Computed values

Task: estimate the DFT (r2SCAN) result for the nearest metal to an H on metal at an O vacancy holding one H (charge -1; with two electrons trapped on metals) in amorphous indium gallium zinc oxide with an atomic ratio of In:Ga:Zn = 2:1:2 (remark: such values missed their lab check, which had only other elements; a learned potential made the glass; most sites may ionize in a larger cell; some sites aren't minima in HSE06; some sites include a lasting rearrangement of the glass; most sites are probably less stable than at charge +1).
Answer: size of the quadrupole coupling C_Q of ¹¹⁵In (mean over 5 sites where that is In) 296 MHz, size of the quadrupole coupling C_Q of ¹¹⁵In (lowest of 5 sites where that is In) 177 MHz, size of the quadrupole coupling C_Q of ¹¹⁵In (highest of 5 sites where that is In) 501 MHz and scatter (1σ) of the size of the quadrupole coupling C_Q of ¹¹⁵In (over 5 sites where that is In) 136 MHz

Task: estimate the DFT (r2SCAN) result for a Zn atom (bonded to 5 O; 2.79 Å from the defect) at interstitial H (charge +1; as a hydroxyl; nearest metals Zn at 2.4 Å, In at 2.6 Å, In at 2.7 Å, Zn at 2.8 Å and Ga at 2.9 Å) in amorphous indium gallium zinc oxide with an atomic ratio of In:Ga:Zn = 2:2:1 (remark: not checked against measurements; a learned potential made the glass; without the cell's charged background, about 0.2 eV higher per unit of positive charge; with the core hole its sign may differ).
Answer: initial-state Zn 1s binding-energy shift (relative to its element's mean in the defect-free film) 0.27 eV and initial-state Zn 1s binding-energy shift (relative to the same atom without the defect) -0.10 eV